Simulation summary

According to DFT-r2SCAN, Mo4 Nb5 Pt1 [P4/mmm] (remark: metallic, and in good metals electrons carry most of the heat) has a ratio of bulk to shear moduli (K/G) of 3.20, a longitudinal elastic wave velocity (v_l) of 5.55 km/s, a transverse speed of sound of 2.61 km/s, an average sound velocity of 2.94 km/s, a Debye characteristic temperature of 342 K and a minimum lattice thermal conductivity κ_min of 0.92 W m⁻¹ K⁻¹.

According to DFT-r2SCAN, Al4 Ga1 Ni5 [P4/mmm] (remark: metallic, and in good metals electrons carry most of the heat) has a ratio of bulk to shear moduli (K/G) of 2.29, a longitudinal elastic wave velocity (v_l) of 6.51 km/s, a transverse speed of sound of 3.42 km/s, an average sound velocity of 3.82 km/s, a Debye characteristic temperature of 500 K and a minimum lattice thermal conductivity κ_min of 1.4 W m⁻¹ K⁻¹.